Simulation summary

Nb15Si4N21 in P-6m2
functional: r2SCAN
remark: the magnetic order is undecided
net magnetic moment: 0.02 μB per atom

HgBeTe2 in I-42d
functional: r2SCAN
net magnetic moment: 0.00 μB per atom

ZrTi6N7 in R-3
functional: r2SCAN
net magnetic moment: 0.00 μB per atom

Zr2SiN4 in Fd-3m
functional: r2SCAN
net magnetic moment: 0.00 μB per atom